Simulation summary

compound	symmetry	system	theory	remark	result
bare Ru(0001) surface	-	tricarbonyl(1,3-cyclohexadiene)ruthenium adsorbed on a full inhibitor layer of pyridine (bound by pyridine → pyridine*; 2.5 per nm²), less one molecule per cell,, supercell area of 1.57 nm²	r2SCAN+rVV10	not checked against measurements	molecular ΔE_ads (negative for binding) -4.01 eV
beta-Ga2O3	C2/m, no. 12	complex of a vacant O site and C incorporated on the O sublattice, net charge -2, at one O lattice position having 3 Ga atoms 1.84 to 1.94 Å away and another having 4 Ga atoms 1.87 to 2.07 Å away	DFT (r2SCAN)	-	QTAIM charge of a single Ga atom 2.9 Å away from the defect centre 1.29 e; QTAIM charge of a single O atom 3.0 Å away from the defect centre -1.30 e; QTAIM charge of a single O atom 3.2 Å away from the defect centre -1.33 e; QTAIM charge of a single Ga atom 3.2 Å away from the defect centre 1.77 e; mean QTAIM charge q(O) of 2 atoms 3.8 Å from the centre of the defect -1.29 e; QTAIM charge of a single O atom 3.9 Å away from the defect centre -1.32 e
Ni(100) with a single Ni adatom	-	-	RPBE	the same calculation in r2SCAN+rVV10 missed its lab check on barriers	minimum activation energy for surface diffusion by hopping 0.703 eV; activation energy for adatom exchange with a surface atom 1.044 eV
gas-phase dissociation Zr(NH2)2(NMe2)2 → Zr(NH2)2(NMe2) + NMe2	-	-	ωB97M-V//ωB97X-D3(BJ)	not checked against measurements	bond dissociation energy at 0 K 3.73 eV
amorphous indium gallium oxide with an atomic In:Ga ratio of 1:1	-	In atom (bonded to 6 O; 3.71 Å from the defect) at an O vacancy holding one H (charge +1; as H on metal; the missing O was bonded to 1 In and 2 Ga; nearest metals Ga at 1.8 Å, Ga at 2.2 Å, In at 2.5 Å, Ga at 2.8 Å and In at 3.6 Å)	DFT (r2SCAN)	not checked against measurements; a learned potential made the glass; without the cell's charged background, about 0.2 eV higher per unit of positive charge; with the core hole its sign may differ	initial-state In 1s core-level shift (CLS) from the mean In binding energy in the defect-free film -0.48 eV; initial-state In 1s core-level shift (CLS) from the same atom's binding energy in the pristine structure 0.11 eV
Ga-doped tetragonal (P42/nmc) Hf0.5Zr0.5O2 with Ga on 6.25% of cation sites and compensating vacancies on 1.56% of O sites	-	-3% biaxial strain relative to the polar phase's (111) plane, lowest-energy orientation for this phase, one Hf15Zr15Ga2O63 SQS cell	DFT (r2SCAN)	the same calculation in r2SCAN+rVV10 missed its lab check; the tetragonal cell is distorted, and is tetragonal only on average	mean static relative permittivity at constant strain 24.7; out-of-plane static permittivity at fixed strain, fourfold axis about 55° from the film normal 23.7; smallest eigenvalue of the static εr tensor at zero strain change 16.8; intermediate principal component of the static permittivity tensor (clamped) 28.2; maximum principal static dielectric constant, strain-clamped 29.1
reaction Hf(N(CH3)2)(NH)* → Hf(N(CH3)2)N* + H* on Hf/N-terminated HfN(100)	-	-	RPBE//rev-vdW-DF2	this method puts whole depositions too far uphill; the program warned about an electronic state	surface reaction energy ΔE, each adsorbate in its own cell 0.42 eV
solution-phase reaction Si(OH)(CH3)(OSiH3)2 + HF → CH4 + SiF(OH)(OSiH3)2 (solvent: water)	-	1 M undissociated species in pure water, implicit solvent only	LC-ωPBE-D3(BJ)/SMD//B3LYP-D4	checked against only a few measurements; the continuum hydrates HF too weakly	Gibbs free energy of reaction at 25 °C -120.8 kJ/mol
amorphous Al2O3 with 7.2 OH per nm²	-	surface O atom (bonded to 3 Al; 3.0 Å below the adsorbate-free surface's top heavy atom) beside reacted HBr (split into Br (with no bond to the surface) and H (on O)), coverage 0.90 per nm²	r2SCAN+rVV10	one small patch, and a learned potential made the glass; the surface is metastable, as it has a lower form; other products may be lower	distance from O to its nearest bonded Al neighbour 1.74 Å; longest O-Al bond distance 1.87 Å
aminated monoclinic HfO2(001), with 3.8 bridging NH2 and 3.8 bridging OH per nm²	-	recoil ejection of NH2 from the surface, entire NH2 fragment knocked perpendicularly away from the surface, initially held by 2 N–Hf bonds with its N atom 0.82 Å lower than the highest atom, lateral cell area 1.06 nm², 0 K	PBEsol on r2SCAN geometries	not checked against measurements	E_removal (neutral NH2 to infinite separation, unrelaxed) 5.32 eV
the reaction MoO2Br2(g) + 3 SiH4(g) → Mo(s) + SiBr2(g) + 2 SiH3OH(g) + 2 H2(g)	-	-	RPBE//rev-vdW-DF2	this method missed its lab check, putting depositions too far uphill	ZPE-uncorrected reaction energy (electronic energies only) -0.26 eV; free energy change of the reaction at 200 °C, 1 bar of each gas -0.87 eV; free energy change of the reaction at 300 °C, 1 bar of each gas -1.03 eV; free energy change of the reaction at 400 °C, 1 bar of each gas -1.19 eV
W-doped SnO2 (P42/mnm, 6.25% of Sn sites substituted, 1.7×10²¹ cm⁻³)	-	periodic dopants in charge state q = 0, undoped lattice parameters from r2SCAN, w/o SOC	TASK on r2SCAN geometries	not checked against measurements; dopant states pin the Fermi level, so the carrier count is an estimate	mean energy of the third-lowest majority-spin W d level in the conduction band (above the valence band edge) 4.18 eV; bottom of the third-lowest majority-spin W d level in the conduction band (above the valence band edge) 4.15 eV; top of the third-lowest majority-spin W d level in the conduction band (above the valence band edge) 4.20 eV; filling of the third-lowest majority-spin W d level in the conduction band 0.0 %; share on W of the third-lowest majority-spin W d level in the conduction band 77 %
a-In–Ga–Zn–O with cation ratio In:Ga:Zn = 1:3:6	-	H atom (of a hydroxyl; nearest O at 0.969 and 2.54 Å; its O has Ga at 1.99 Å (which has 4 O), Zn at 2.03 Å (4 O), Zn at 2.15 Å (4 O)) at interstitial H (charge +1; as a hydroxyl; nearest metals Ga at 2.4 Å, Zn at 2.4 Å, Zn at 2.6 Å, Ga at 3.2 Å and Zn at 3.4 Å)	DFT (r2SCAN)	such values missed their lab check, which had only other elements; a learned potential made the glass	²H quadrupole coupling constant C_Q 0.294 MHz; electric field gradient asymmetry parameter 0.03
cyclo[CH(SiCl3)CHCHCHCH] ring adsorbed on Si-terminated PtSi(011) (b < a < c setting)	-	-	rev-vdW-DF2	-	ΔZPVE on adsorption 0.04 eV; net atoms-in-molecules (AIM) charge of the adsorbate -1.10 e; ΔΦ_ads at an area of 1.58 nm² per adsorbate -0.10 eV; highest unscaled harmonic adsorbate frequency ω_max 3113 1/cm
BN	F-43m, no. 216	ISF lying in the (111) plane, 3% out-of-plane compression, with work against the resulting constant stress counted in the energy	PBEsol on r2SCAN geometries	-	potential energy offset for electrons across the fault, cation-face side minus anion-face side 0.096 eV
Pca2_1 Hf0.5Zr0.5O2 (001) slab in vacuum (6 cation layers)	-	polarization along c, alternating Hf and Zr planes, 1×2 supercell, 1 O²⁻ moved from the negative to the positive surface per 53 Å² cell	HSE06 on r2SCAN+rVV10 geometries	this method missed its lab check; it may have no barrier to the lower form; only metastable; the k-mesh can miss a band edge	ionisation potential from the bulk valence band maximum at the positively polarised face 8.28 eV; bulk-based ionization potential (IP) of the negative polar face 8.89 eV